{"compound": "Mg3PAs", "space_group": "No. 25", "system": "(001) plane strained biaxially by +1%", "method": "DFT-PBEsol", "longest P bond length in the first coordination shell [Å]": 2.654, "εzz (z normal to the (001) plane) [%]": -0.569}
{"compound": "Ru3Ga", "space_group": "No. 139", "method": "DFT-PBEsol", "average volume per atom [Å3/atom]": 13.5}
{"compound": "LiPt6Mg", "space_group": "No. 123", "method": "DFT-PBE", "electronic density of states near the Fermi level (within about 0.2 eV) [states/eV per atom]": 0.710}
{"compound": "Ga4TeSe3", "space_group": "No. 156", "system": "+2.4% uniaxial strain parallel to [11-20]", "method": "r2SCAN+rVV10", "average volume per atom [Å3/atom]": 26.3}
{"compound": "W2Mo", "space_group": "No. 164", "method": "DFT-PBEsol", "a-axis lattice constant [Å]": 4.453, "c [Å]": 2.726, "density [g/cc]": 16.44, "mean distance to the closest neighbouring atom [Å]": 2.725}
{"compound": "Pb2ZrTiO6", "space_group": "No. 99", "system": "-3% uniaxial strain parallel to [001]", "method": "CHGNet 0.3.0+D3(BJ) (machine-learned potential)", "E_strained − E_unstrained [meV/atom]": 3.871, "axial stress under uniaxial loading (tensile positive) [GPa]": -3.049}
{"compound": "Ge5Si3", "space_group": "No. 156", "system": "(0001) plane strained biaxially by +0.5%", "method": "GFN1-xTB (tight binding)", "average volume per atom [Å3/atom]": 23.6}
{"compound": "HFeS2", "space_group": "No. 63", "method": "PET-OMat-S (machine-learned potential)", "formation energy from the elements [eV/atom]": -0.21}